First-principles data

Task: estimate the ωB97M-V/SMD//B3LYP-D4 result for aqueous acid attack by H3O⁺ on cluster-modeled Ta2O5 (TaO(OH)2-OTaO(OH)2) with hydrolytic Ta-O bond rupture (1 further explicit water, etchant at 1 mol/L, hydrolysis) (remark: this method missed its lab check; in ωB97M-V/SMD it lies below a neighboring minimum, so is no barrier from that side; includes the metal's uptake of water; the metal may hold too few waters; with so few waters the separated reactants lie too high, so the etchant seems too reactive; forms with a further bridge, which can be much lower, were left out).
Answer: Gibbs energy of the transition state relative to the separated reactants (Ta-O breaks, 25 °C) -4.4 kJ/mol

Task: estimate the DFT (PBEsol) result for grain boundary diffusion of N along the Σ5 (310)[001] symmetric tilt grain boundary in fcc Rh (remark: the same calculation in r2SCAN missed its lab check).
Answer: energy of the interstitial N above the most stable state of N there 0.00 eV

Q: What does B2GP-PLYP-D3(BJ)//ωB97X-D3(BJ) give for the gas-phase dissociative electron attachment e⁻ + RuEt(CO)2 → Ru(CO)2⁻ + C2H5 (remark: not checked against measurements)?
A: The thermochemical threshold energy at 0 K is 1.01 eV.

Task: estimate the BEEF-vdW on rescaled rev-vdW-DF2 geometries result for Hf in place of one Ni atom 4.2 Å below the Al/Ni-terminated NiAl(110) surface (remark: the same calculation in rev-vdW-DF2 missed its lab check on pure metals).
Answer: substitution energy (Hf taken from solid Hf, Ni returned to ferromagnetic solid Ni) 2.42 eV

Task: estimate the DFT (r2SCAN) result for Hf0.5Zr0.5O2 in the antipolar orthorhombic phase, space group Pbca (No. 61) (clamped to the polar phase's (111) plane at 0% biaxial strain, in its own lowest orientation, one quasi-random Hf16Zr16O64 cell) (remark: not checked against measurements).
Answer: shortest edge of the pseudocubic cell 5.035 Å, middle edge of the pseudocubic cell 5.081 Å and longest edge of the pseudocubic cell 5.255 Å

Q: What does DFT (r2SCAN) give for Zr at the (10-12)[1-210] symmetric tilt grain boundary in hcp Ru (substituting on the most compressed Ru site, one solute atom per 0.69 nm²) (remark: this method missed its lab check)?
A: The segregation energy from a substitutional site in bulk Ru (negative if bound) is 0.21 eV.

Q: What does ωB97M-V//ωB97X-D3(BJ) give for the gas-phase reaction CH3CH2SH + Si(OCH3)(OSiH3)3 → CH3OH + Si(OSiH3)3(SCH2CH3) (second reactant: a molecular model of a methoxy group; surface modeled: silica)?
A: The Eckart tunneling factor at the highest transition state (100 °C) is 1.4, the Eckart tunneling factor at the highest transition state (200 °C) is 1.3, the Eckart tunneling factor at the highest transition state (300 °C) is 1.2 and the Eckart tunneling factor at the highest transition state (400 °C) is 1.1.

Q: What does r²SCAN ΔSCF on r²SCAN+rVV10 geometries give for a surface Mo atom (bonded to 10 Mo, and to O of the adsorbate; 0.1 Å above the adsorbate-free surface's top heavy atom; one of 2 alike) beside the adsorbed product of the step OMe* → H2C=O* + H* (earlier: OMe is adsorbed alone) on Mo(110) (clean surface) (coverage 0.89 per nm²) (remark: the product may have lower forms)?
A: The core-level Mo 3d5/2 binding energy (from the Fermi level, calibrated to one measured line) is 227.85 eV, the core-level Mo 3d5/2 binding-energy shift (relative to the substrate's own line) is -0.05 eV, the initial-state part of the Mo 3d5/2 shift (relative to the substrate's own line) is 0.10 eV and the final-state (screening) part of the Mo 3d5/2 shift (relative to the substrate's own line) is -0.15 eV.